compound & space group & case & method & remark & result \\
\hline
Sn(CH$_3$)(OH)$_3$ + H$_2$O → Sn(OH)$_4$ + CH$_4$ (gas-phase protonolysis) & - & - & transition-state theory with Eckart tunneling on PW6B95-D3(BJ)//ωB97X-D3(BJ) & the same calculation in ωB97M-V missed its lab check on rates & log10 of the rate constant in cm³ molecule⁻¹ s⁻¹ (100 °C, high-pressure limit) -32.3; log10 of the rate constant in cm³ molecule⁻¹ s⁻¹ (200 °C, high-pressure limit) -28.6; log10 of the rate constant in cm³ molecule⁻¹ s⁻¹ (300 °C, high-pressure limit) -26.1; log10 of the rate constant in cm³ molecule⁻¹ s⁻¹ (400 °C, high-pressure limit) -24.2 \\
amorphous ternary oxide containing gallium and zinc in a mole ratio of 1 to 2 & - & H atom (neighbours Ga at 1.55 Å (which has 3 O), Zn at 1.89 Å (3 O); nearest O at 2.32 and 2.70 Å; H at 2.15 Å) at an O vacancy holding two H (charge 0; as two H on metals; the missing O was bonded to 2 Ga and 1 Zn; nearest metals Zn at 1.7 Å, Ga at 2.3 Å, Ga at 2.3 Å, Zn at 3.4 Å and Ga at 3.4 Å) & LAK on r²SCAN geometries & such values missed their lab check, which had only other elements; a learned potential made the glass & quadrupole coupling C_Q of ²H 0.084 MHz; field-gradient asymmetry η 0.27 \\
bare Ir(111) & - & band of the antisymmetric deformation of CH3 bonded to O (2 modes per cell) at the reacting site before the step OMe* + H* → MeOH (earlier: MeOH dissociates at a bond to H), 1.0 nm² cell & r²SCAN+rVV10 & such values missed their lab check in r2SCAN+rVV10 & harmonic wavenumber (intensity-weighted mean) 1407 cm-1; harmonic wavenumber with D in place of H 1018 cm-1 \\
Mo$_3$Si & Pm-3n, cubic & vacancy-assisted calcium migration, substitutional on the Mo site, paired with V_Mo & RPBE on r²SCAN geometries & not checked against measurements & solute-vacancy binding energy (positive if they attract) 1.65 eV \\
Si DB backed by three Si atoms near the Si(001)/Al$_2$O$_3$ interface & - & 0.5 Å into the Si from interface 2, the lower (001) face of Si against Al2O3, total charge 0, reaction: among the atoms of Si• + HCl, a step that breaks O-H & r²SCAN+rVV10 & one path at one site in one model; the start was held apart, and is no minimum; the path dips below its end; the start differs between HSE06 and r2SCAN; not checked against measurements & reaction energy (final less initial state) 0.17 eV \\
wurtzite GaN with 4.17% Li and 8.33% Hf on the cation sublattice & - & zero stress, single Ga$_{42}$Hf$_4$Li$_2$N$_{48}$ SQS, lowest-energy unconstrained switching path found, 48 f.u. reversed & r²SCAN+rVV10 & not checked against measurements & switching barrier 96.2 meV per formula unit \\
reaction Ti(CH3)2Cp2* → Ti(cyclo[CCHCHCHCH])(CH3)2(Cp)* + H* on Si-terminated C54-TiSi2(111) precovered with 8.8 Si per nm² & - & in-plane cell area 1.82 nm² & harmonic transition-state theory on optB88-vdW//rev-vdW-DF2 & the same calculation in rev-vdW-DF2 missed its lab check on clean surfaces' barriers; the search may have missed a lower arrangement of the layer; may be too fast, as any rise to the separated fragments isn't counted & log10 of the reaction probability per collision from the gas (300 °C) -5.3 \\
[Bi(C$_4$H$_5$O$_6$)(H$_2$O)$_7$]²⁺ in aqueous solution & - & square antiprismatic, singlet, ligand bound by 1 carboxyl O, protonated at alcohol O ×2 and carboxyl O; ligand, in any protonation state: L-tartrate & ωB97M-V/SMD//B3LYP-D4 with 12 explicit outer waters & - & total intrinsic atomic orbital charge on the outer waters 0.49 e \\
gas-phase dissociative electron attachment e⁻ + TiCpF2 → TiCpF + F⁻ & - & - & CCSD(T)//ωB97X-D3(BJ) & not checked against measurements & thermochemical threshold energy at 0 K 2.92 eV \\
post-reaction complex of the gas-phase protolysis PtF$_6$ + CH$_3$C(O)OH → Pt(CH$_3$C(O)O)F$_5$ + HF & - & spin multiplicity 3 & ωB97X-D3(BJ) & - & entropy at 298 K and 1 bar relative to the separated reactants -129.5 J/(mol K); total Hirshfeld charge on the first reactant's atoms -0.43 e; net spin population on the first reactant's atoms 1.07 \\
Al(acac)(CH$_3$)* → Al(CH$_3$)* + acac* step on the aluminum-terminated NiAl(100) surface & - & acac: acetylacetonate & r²SCAN+rVV10//rev-vdW-DF2 & the same calculation in rev-vdW-DF2 missed its lab check & activation barrier from the adsorbed reactant 1.15 eV \\
reactant complex of the gas-phase oxidative addition Ir(hfac)(CO)2 + N2H4 → Ir(hfac)(NH2)2(CO)2 & - & singlet; hfac: hexafluoroacetylacetonate & ωB97X-D3(BJ) & - & N-N distance (bond that the reaction breaks) 1.44 Å; N-N Mayer bond order (bond that the reaction breaks) 1.06; Ir-N distance (shorter bond that the reaction forms) 2.12 Å; Ir-N Mayer bond order (shorter bond that the reaction forms) 0.54; Ir-N distance (longer bond that the reaction forms) 3.04 Å; Ir-N Mayer bond order (longer bond that the reaction forms) 0.00 \\
bare (100) face of TiN & - & surface Ti atom (bonded to 5 N, and to Zn of the adsorbate; 0.1 Å below the adsorbate-free surface's top heavy atom) beside the adsorbed product of the step ZnEt* → Zn* + Et* (earlier: ZnEt2 dissociates at its bond to Et), adsorbate coverage of 0.86 per nm² & PBEsol ΔSCF on r²SCAN+rVV10 geometries & its lab check passed, but had no case like this; its calibration, in a metal, may not carry over; the product may have lower forms & core-level Ti 2p3/2 binding energy (from the Fermi level, calibrated to one measured line) 454.78 eV \\
S diffusion along the fcc-Cu (001) Σ5 twist grain boundary & - & - & RPBE & the same calculation in r2SCAN missed its lab check & segregation energy from its most stable site in bulk Cu (negative if bound) -0.57 eV \\
PdAl & P2$_1$3, cubic & O at a vacancy of Pd near Pd on Al's site & r2SCAN & another form has nearly the same energy & relaxation volume (216-site supercell) 2.0 Å³; distance from the defect atom to the nearest Al atom 1.84 Å; Bader charge of the O defect atom -1.76 e \\
Pb$_2$ZrTiO$_6$ & R3m, rhombohedral & P$_{O}$ defect, Wyckoff site 9b, coordinated by 1 Zr, 1 Ti and 1 Pb at an average distance of 2.19 Å, chemical potentials set to those of the pure elements & HSE06 & not checked against measurements & formation energy with Fermi level at valence band top (charge +3) -1.27 eV; formation energy with Fermi level at valence band top (charge -1) 8.20 eV \\
interstitial O in amorphous In-Ga oxide (In:Ga = 1:5) & - & at a site where it rests at charge 0 as a peroxide ion, with O bonded to Ga at 1.86 Å, Ga at 2.35 Å, and O bonded to Ga at 2.04 Å, Ga at 2.19 Å, In at 2.32 Å & r2SCAN & a learned potential made the glass; not checked against measurements, and a related check on crystals missed; a single hole may be bound too weakly; one site in one model; includes a lasting rearrangement of the glass & transition level below conduction band (0/-1) 0.90 eV; transition level below conduction band (-1/-2) 1.41 eV; transition level above valence band (0/-1) 1.25 eV; transition level above valence band (-1/-2) 0.74 eV \\
gaseous SiF2(NCO) & - & name: difluoro(isocyanato)silicon & G0W0@ωB97X-D3(BJ)//ωB97X-D3(BJ) & not checked against measurements & binding energy of occupied level 1 (counted from the highest, with levels of like energy grouped) 10.1 eV; binding energy of occupied level 2 (counted from the highest, with levels of like energy grouped) 12.3 eV; binding energy of occupied level 3 (counted from the highest, with levels of like energy grouped) 12.6 eV; binding energy of occupied level 4 (counted from the highest, with levels of like energy grouped) 13.0 eV; binding energy of occupied level 5 (counted from the highest, with levels of like energy grouped) 16.0 eV; binding energy of occupied level 6 (counted from the highest, with levels of like energy grouped) 16.4 eV \\
unsupported w-AlN(0001) film (P6_3mc, 6 cation layers) & - & 2×2 cell, with 1 × (Cl⁻ added on the positive face and H⁺ added on the negative face) per 33 Å² cell, faces named by its polarization as cut & LDA on r²SCAN+rVV10 geometries & not checked against measurements; the film left that phase as it relaxed, and what it became depends on the search & excess energy per surface area (mean of both faces, relative to the crystal and free HCl at 0 K) 1.685 J/m²; energy relative to the bulk wurtzite (P63mc) phase and free HCl at 0 K 292.1 meV per cation \\
gaseous MoF2Cl3 & - & name: trichlorodifluoromolybdenum & binary-encounter-Bethe (BEB) theory on Hartree-Fock orbitals with an ωB97M-V threshold & not checked against measurements; its ionization threshold is unsure & electron-impact ionization rate coefficient (Maxwellian electrons, kT = 2 eV) 1.5e-16 m³/s; electron-impact ionization rate coefficient (Maxwellian electrons, kT = 3 eV) 1.6e-15 m³/s \\
vacant oxygen site near the boundary between (11-20)-oriented ZnO and its amorphous Al$_2$O$_3$ overlayer & - & a-Al$_2$O$_3$ side, 4.2 Å from interface 2, site with 3 Al nearest neighbors & HSE06 & one site in one model; not converged with the cell's size; a lower structure may be missing; this method missed its lab check & effective correlation energy U (charge +1) -2.66 eV \\
V_Si near the Si$_2$N$_2$O/Si(001) interface & - & 0.9 Å into the Si from interface 2, at a site bonded to 1 N + 1 O + 2 Si & HSE06 & one site in one model; the carrier is trapped on other atoms nearby; a broken-symmetry spin state; this method missed its lab check & vertical level above valence band of Si (charge 0 to -1) 1.04 eV; relaxation energy after the vertical transition (charge 0 to -1) 0.25 eV; vertical level above valence band of Si (charge -1 to 0) 0.52 eV; relaxation energy after the vertical transition (charge -1 to 0) 0.27 eV; mass-weighted displacement ΔQ between the charge states (0/-1) 2.2 amu^½ Å \\
amorphous mixed oxide of indium, gallium and zinc in the atomic proportions 1:2:1 & - & Ga atom (bonded to 4 O; 3.40 Å from the defect) at an O vacancy holding one H (charge -1; as H on metal; the missing O was bonded to 1 In, 1 Ga and 1 Zn; nearest metals Zn at 1.7 Å, Ga at 1.9 Å, In at 2.6 Å, Ga at 3.0 Å and Ga at 3.4 Å) & r2SCAN & such values missed their lab check; a learned potential made the glass; it may ionize in a larger cell; metals trap two of the electrons, and in HSE06 such forms are almost never as stable as charge +1 & quadrupole coupling C_Q of ⁷¹Ga 8.6 MHz; field-gradient asymmetry η 0.86 \\
bare Ge(100), with buckled dimers (p(2×2)) & - & C atom (in C4H10Ga; bonded to 3 H and C; one of 2 alike) of reacted GaEt3 (split into C4H10Ga (on Ge) and C2H5 (on Ge)), coverage 0.78 per nm² & PBEsol ΔSCF on r²SCAN+rVV10 geometries & its lab check passed, but had no case like this; other products may be lower & core-level C 1s binding energy (from the vacuum level of the adsorbate-free surface, calibrated to one measured line) 289.29 eV \\
clean Mo(110) surface & - & O atom (bonded to C and Si, and to Mo of the surface; one of 2 alike) of intact adsorbed (3-aminopropyl)triethoxysilane, adsorbate coverage of 0.65 per nm² & r²SCAN ΔSCF on r²SCAN+rVV10 geometries & its lab check passed, but had no case like this & core-level O 1s binding energy (from the Fermi level, calibrated to one measured line) 533.07 eV \\
the reaction SiH3N(CH3)2* → N(CH3)2* + SiH3* on Co/Si-terminated CoSi(100) precovered with 1.3 iPr-amd per nm² & - & 1.56 nm² cell, iPr-amd: N,N'-diisopropylacetamidinate & rev-vdW-DF2 & this method missed its lab check on clean surfaces' barriers; the program warned about an electronic state; only an estimate, as no saddle converged; the clean surface's cell may differ in width & energy of the transition state less that on the clean surface, both relative to the gas 0.95 eV \\
rutile TiO$_2$ & P4$_2$/mnm, tetragonal & Pt$_{Ti}$ defect, total spin moment of 1 μB in the +1 charge state and 0 μB in the 0 charge state & r2SCAN & depends on the cell's size; the host also self-traps holes; from an extrapolated curve; such barriers missed their lab check, and real ones can be far lower & Marcus capture barrier (hole capture at charge 0) 0.05 eV \\
cristobalite-like GeSe$_2$ & I-42d, tetragonal & Be$_{Ge}$ defect & r²SCAN+rVV10 with HSE06 band edges + a polaron self-interaction correction & a charge may not be stable & transition level above valence band (-1/-2) 1.15 eV; transition level below conduction band (-1/-2) 1.23 eV \\
β-Si3N4(0001) with 6.0 NH2 and 6.0 NH per nm² & - & band of the N-C stretch of CH2 bonded to C and N (mixed with the rock of CH3 bonded to C; C-C stretch of CH3 bonded to C; one mode per cell) at the reacting site after the step N-Hf(NH2)(NEtMe)2* + NH3 → N-Hf(NH2)2(NEtMe)* + HNEtMe (earlier: Hf(NEtMe)4 binds at N-H and loses NEtMe as HNEtMe, then NH3 replaces the grafted group's NEtMe with NH2, releasing HNEtMe), 1.5 nm² cell & r²SCAN+rVV10 & the product may have lower forms & mean length of the stretching bonds 1.452 Å; Cartesian force constant between the bond's two atoms (along the bond) 18.8 eV/Å²; share of the named motion in the band 20 % \\
gaseous HCHO & - & name: formaldehyde & G0W0@ωB97X-D3(BJ)//ωB97X-D3(BJ) & not checked against measurements & binding energy of occupied level 5 (counted from the highest, with levels of like energy grouped) 21.6 eV; binding energy of occupied level 6 (counted from the highest, with levels of like energy grouped) 33.0 eV \\
HfZrO$_4$ & Pc, monoclinic & La$_{Zr}$ defect, total spin moment of 2 μB in the +1 charge state and 1 μB in the 0 charge state & HISS & the same atoms are lower as another defect; such values missed their lab check & relaxation energy (charge +1, from the geometry of charge 0) 1.29 eV; Huang Rhys factor (charge +1, from the geometry of charge 0) 36; effective phonon energy (charge +1, along the +1/0 configuration coordinate) 31 meV; relaxation energy (charge 0, from the geometry of charge +1) 1.45 eV; Huang Rhys factor (charge 0, from the geometry of charge +1) 39; effective phonon energy (charge 0, along the +1/0 configuration coordinate) 33 meV \\
amorphous SiO$_2$ with a surface OH density of 4.1 nm⁻² & - & band of the Si-O stretch of OH bonded to Si (the lower in wavenumber of 2 such; one mode per cell) at the reacting site before the step O-H* + O-Si(nPr)Cl2* → (O)2Si(nPr)Cl* + HCl (earlier: Si(nPr)Cl3 binds at O-H and loses Cl as HCl), in-plane cell area of 1.5 nm² & r²SCAN+rVV10 & one small patch, and a learned potential made the glass & mean length of the stretching bonds 1.629 Å; Cartesian force constant between the bond's two atoms (along the bond) 25.8 eV/Å² \\